Computed values

Formula, Space group, Case, Method, Result
trigonal Ge4Ir, P3_121, "indium substitutional on germanium (site 2 of 3), 1 in every 24 substituted", DFT-r2SCAN, "lattice parameter along the a axis 6.253 Å; c lattice constant 7.848 Å; ⟨dNN⟩ (dopant site, 4-fold coordination) 2.709 Å; volumetric strain based on volume per atom 1.437 %"
TiAl3, I4/mmm, "Ta substituting for Al (site 5 of 5), 4.17% Ta", DFT-r2SCAN, "lattice parameter along the a axis 3.877 Å; c lattice constant 33.53 Å; ⟨dNN⟩ (dopant site, 12-fold coordination) 2.818 Å; volumetric strain based on volume per atom 0.994 %"